Calculated properties

compound & space group & theory & remark & mixing energy relative to Zr$_4$V$_3$Fe$_3$W$_2$ and Hf$_4$V$_3$Fe$_3$W$_2$ in the R-3m structure [meV per atom] \\
\hline
Hf2Zr2V3Fe3W2 & R3m & BEEF-vdW & doubtful: it includes the strain energy of another functional's geometry & 0.247 \\